First-principles data

Crystal  System  Functional  Remark  Result
hexagonal SiC (4H, P6₃mc) with 1.3×10²¹ Be atoms/cm³ occupying 2.78% of the C positions  uncharged dopants in a regular array, each on a quasi-cubic site next to 4 silicon atoms, r2SCAN lattice as before doping, 3m symmetry at the dopant, SOC ignored  HSE06 on r²SCAN geometries  not checked against measurements; another form is close in energy, and other methods may prefer it; the valence band edge is ill-defined  computed average energy of the next-to-lowest majority-spin dopant-induced band in the gap, from the valence band edge 0.41 eV; computed bottom of the second-lowest majority-spin impurity band in the gap above the valence band edge 0.18 eV; computed maximum energy of the second-lowest majority-spin in-gap impurity band above the VBM 1.10 eV; filled fraction of the second-lowest in-gap impurity band (majority spin) 100 %; fraction of the second-lowest majority-spin impurity band in the gap localized on Be 24 %; fraction of the second-lowest majority-spin in-gap impurity band localized on the neighbors of Be 26 %
2H-MoS2 (P63/mmc) with F on 6.25% of the S sites (2.3×10²¹ cm⁻³)  bulk layered crystal, periodic array of neutral dopants, at the undoped r2SCAN+rVV10 lattice, site symmetry m, no spin-orbit coupling  TASK on r²SCAN+rVV10 geometries  not checked against measurements; another form is close in energy, and other methods may prefer it  computed average energy of the next-to-lowest majority-spin dopant-induced band in the gap, from the valence band edge 1.20 eV; computed bottom of the second-lowest majority-spin impurity band in the gap above the valence band edge 0.92 eV; computed maximum energy of the second-lowest majority-spin in-gap impurity band above the VBM 1.55 eV; filled fraction of the second-lowest in-gap impurity band (majority spin) 0.0 %; fraction of the second-lowest majority-spin impurity band in the gap localized on F 5 %; fraction of the second-lowest majority-spin in-gap impurity band localized on the neighbors of F 77 %